Q: What does PBEsol give for Cr3Rh4 (I4/mmm) (remark: without LO-TO splitting)?
A: The highest optical phonon frequency at Γ is 335 1/cm.

Task: estimate the LDA result for Ag3Cl4F2 (Imm2) (remark: doubtful: it includes the strain energy of another functional's geometry).
Answer: formation enthalpy -0.69 eV atom⁻¹

Q: What does r2SCAN-L give for Br_S (site 7 of 8) in HfNbSn2S8 (P3m1) (on 1 of 24 sublattice sites) (remark: doubtful: it includes the strain energy of another functional's geometry)?
A: The substitution energy is 0.31 eV.

Task: estimate the r²SCAN result for Ba3Au8Sn3 (C2/m).
Answer: lattice parameter a 17.79 Å, b-axis lattice constant 4.697 Å, c 10.00 Å and interaxial angle β in the conventional cell 122.1 °

Q: What does HSE06 give for a (100)-oriented Y4SiAs2Se surface (I-4m2) (11.5 Å thick film) (remark: doubtful: it includes the strain energy of another functional's geometry)?
A: The surface energy is 0.71 J/m².

Task: estimate the LDA result for Se_Mo^{0} (next to 6 S) in WMo3S4Se4 (P-6m2) (36-atom host supercell) (remark: doubtful).
Answer: total magnetic moment per cell 0.004 μ_B and highest spin moment of any atom 0.001 μ_B

Q: What does SOGGA give for a (110)-oriented Pd5Ge surface (C2/m) (4.4 Å thick film)?
A: The near-Fermi-level density of states (DOS, window half-width ≈ 0.2 eV) is 0.932 states/eV per atom.

Task: estimate the SCAN+rVV10 result for Ti4Mo5 (Fmmm).
Answer: near-Fermi-level density of states (DOS, window half-width ≈ 0.4 eV) 1.163 states/eV per atom

Q: What does HSE06 give for Pd substituting for Ge in Bi4Ge3O12 (I-43d) (1 in 6) (remark: doubtful: it includes the strain energy of another functional's geometry)?
A: The substitution energy is 7.18 eV.

Q: What does HSE06 give for a neutral Sc vacancy in ScIrCoB2 (I-4m2) (25-atom cell)?
A: The near-Fermi-level density of states (DOS, window half-width ≈ 0.4 eV) is 0.292 states/eV per atom.

Task: estimate the MS-B86bl result for a (001)-oriented TaW3Mo8 surface (Immm) (4.7 Å thick film) (remark: doubtful).
Answer: near-Fermi-level density of states (DOS, window half-width ≈ 0.2 eV) 1.837 states/eV per atom

Task: estimate the HSE06 result for Tl_In in Mg9InSn2 (P4/mmm) (on 1 of 4 sublattice sites).
Answer: near-Fermi-level density of states (DOS, window half-width ≈ 0.4 eV) 0.334 states/eV per atom

Q: What does PBEsol give for a (100) film of Ti2Pt2In (about 7 Å thick (on the ordered crystal's own axes), with Au for the outermost Pt)?
A: The average nearest-neighbor distance is 2.631 Å, the thickness excluding van der Waals radii is 5.904 Å and the shortest interatomic distance between a substituted site and the remainder of the film is 2.744 Å.

Task: estimate the EAM (force field) result for Ti2Co5Cu (I4/mmm).
Answer: Hill-averaged shear modulus GH 52.06 GPa, polycrystalline Young's modulus (Hill) 139.5 GPa, ω_max(Γ) of the simulation cell 337.3 1/cm, isotropic Poisson ratio (VRH) 0.340, longitudinal acoustic velocity (polycrystalline average) 5.373 km/s and polycrystalline transverse sound velocity 2.647 km/s

Q: What does LDA give for RhSn4 (P4/nbm) (remark: doubtful: it includes the strain energy of another functional's geometry)?
A: The formation enthalpy is -0.30 eV atom⁻¹.

Task: estimate the MS0 result for V_Y^{0} in BaYB12 (Fm-3m) (supercell size: 56 atoms, reference: pure elements) (remark: doubtful: it includes the strain energy of another functional's geometry).
Answer: E_form 3.27 eV